Zn/V co-substituted wurtzite AlN with cation-site fractions of 16.7% Zn and 8.33% V, stress-free, one quasi-random Al36Zn8V4N48 cell, single domain; r²SCAN (remark: the same calculation in r2SCAN+rVV10 missed its lab check; the gap is narrow, which makes responses unsure); piezoelectric charge constant d33 5.3 pm/V; piezoelectric charge constant d31 -2.1 pm/V; piezoelectric charge constant d15 -2.1 pm/V; effective thin-film piezoelectric constant d33,f, clamped in plane, along c 3.91 pm/V
polar Pca2₁ Hf₀.₅Zr₀.₅O₂ containing Ni on 6.25% of cation sites together with compensating O-site vacancies on 3.12% of O sites, stress-free, one quasi-random Hf15Zr15Ni2O62 cell, single domain, axis 1 the long one and 3 along the polarization as counted from fluorite; r2SCAN+rVV10 (remark: not checked against measurements); piezoelectric charge constant d33 -1.1 pm/V; piezoelectric charge constant d31 -0.7 pm/V; piezoelectric charge constant d32 -2.5 pm/V; piezoelectric charge constant d15 -0.5 pm/V; piezoelectric charge constant d24 9.1 pm/V; effective thin-film piezoelectric constant d33,f, clamped in plane, along c -2.15 pm/V
polar orthorhombic (Pca21) Hf0.5Zr0.5O2 with Gd on 12.5% of the cation sites and compensating vacancies on 3.12% of the O sites, stress-free, one quasi-random Hf14Zr14Gd4O62 cell, single domain, axis 1 the long one and 3 along the polarization as counted from fluorite; r²SCAN (remark: not checked against measurements); piezoelectric charge constant d33 -0.8 pm/V; piezoelectric charge constant d31 1.0 pm/V; piezoelectric charge constant d32 -3.1 pm/V; piezoelectric charge constant d15 2.9 pm/V; piezoelectric charge constant d24 9.5 pm/V; effective thin-film piezoelectric constant d33,f, clamped in plane, along c -1.60 pm/V
wurtzite Ga₀.₇₅Sc₀.₂₅N alloyed with In at 16.7% of the cation sites, stress-free, one quasi-random Ga28Sc12In8N48 cell, single domain; LDA (remark: the same calculation in r2SCAN+rVV10 missed its lab check); piezoelectric charge constant d33 10.5 pm/V; piezoelectric charge constant d31 -4.4 pm/V; piezoelectric charge constant d15 -4.4 pm/V; effective thin-film piezoelectric constant d33,f, clamped in plane, along c 6.16 pm/V
Pca2₁ ZrO₂ with Sr on 3.12% and Mo on 3.12% of the cation sites, stress-free, one quasi-random Zr30SrMoO64 cell, single domain, axis 1 the long one and 3 along the polarization as counted from fluorite; r2SCAN+rVV10 (remark: not checked against measurements); piezoelectric charge constant d33 -3.2 pm/V; piezoelectric charge constant d31 -6.1 pm/V; piezoelectric charge constant d32 -3.0 pm/V; piezoelectric charge constant d15 -4.0 pm/V; piezoelectric charge constant d24 9.9 pm/V; effective thin-film piezoelectric constant d33,f, clamped in plane, along c -5.74 pm/V
wurtzite GaN with As on 8.33% of the anion sites, stress-free, Ga48N44As4 cell, single domain; LDA (remark: the same calculation in r2SCAN+rVV10 missed its lab check); piezoelectric charge constant d33 2.8 pm/V; piezoelectric charge constant d31 -1.4 pm/V; piezoelectric charge constant d15 -3.0 pm/V; effective thin-film piezoelectric constant d33,f, clamped in plane, along c 2.16 pm/V
polar Pca2₁ ZrO₂ containing Ba on 9.38% of cation sites together with compensating O-site vacancies on 4.69% of O sites, stress-free, one quasi-random Zr29Ba3O61 cell, single domain, axis 1 the long one and 3 along the polarization as counted from fluorite; LDA (remark: not checked against measurements; the polar phase is strongly distorted); piezoelectric charge constant d33 -3.0 pm/V; piezoelectric charge constant d31 8.1 pm/V; piezoelectric charge constant d32 -5.3 pm/V; piezoelectric charge constant d15 12.0 pm/V; piezoelectric charge constant d24 5.8 pm/V; effective thin-film piezoelectric constant d33,f, clamped in plane, along c -2.16 pm/V
wurtzite Al0.67Sc0.33N with Ga on 8.33% of the cation sites, stress-free, one quasi-random Al28Sc16Ga4N48 cell, single domain; HSE06 (remark: the same calculation in r2SCAN+rVV10 missed its lab check); piezoelectric charge constant d33 21.1 pm/V; piezoelectric charge constant d31 -7.6 pm/V; piezoelectric charge constant d15 -2.4 pm/V; effective thin-film piezoelectric constant d33,f, clamped in plane, along c 11.57 pm/V